tetragonal YAgHg2F8 [I422] by r2SCAN meta-GGA -> cell volume per atom 14 Å³ per atom
MnAl2O4 spinel by r2SCAN+U -> cell volume per atom 10 Å³ per atom
orthorhombic Mn3Ni5 [Cmmm] by r2SCAN meta-GGA -> magnetic moment per atom 0.7 Bohr magnetons per atom
cubic VCr3 [Fm-3m] by OFR2 -> cell volume per atom 12 Å³ per atom
proustite Ag3AsS3 by the RPA on formation and cohesion (on r2SCAN's orbitals) -> atomisation energy per atom within the random phase approximation (RPA) 2.90 eV/atom
Lu3AlO6 [R-3], (21-31) surface by DFT (PBEsol) (remark: may be polar) -> surface energy 1.4 J/m2
cubic Sc3Ni6Ge2 [Im-3m] by r2SCAN meta-GGA -> cell volume per atom 14 Å³ per atom
rock-salt ThN by r2SCAN, harmonic -> lowest zone-center optical phonon frequency from r2SCAN (imaginary modes shown as negative) 357 cm-1, largest vibrational wavenumber at the Brillouin-zone centre (r2SCAN, LO shift omitted) 357 cm-1, minimum r2SCAN phonon frequency at cell-doubling zone-boundary points (negative if imaginary) 93 cm-1, wavenumber of the largest imaginary mode at the r²SCAN level (written as negative, 0 if absent) 0 cm-1, r²SCAN maximum phonon frequency ω_max 383 cm-1, ⟨ωph⟩ (r2SCAN) 216 cm-1
triclinic Li11Mn12(BO3)12 [P1] by r2SCAN+U -> calculated density 3.32 g/cm^3, E_hull (compound itself excluded from the hull) 18 meV atom⁻¹
orthorhombic Ta4Cr3Os [Pmmm], non-spin-polarized by r2SCAN meta-GGA -> K0 254 GPa
orthorhombic Mn2Pd3 [Cmmm], (401) surface by r2SCAN meta-GGA -> electron work function 4.2 eV
triclinic Cu3Nb2O8 [P-1] by r2SCAN+U -> formation energy -2.0 eV/atom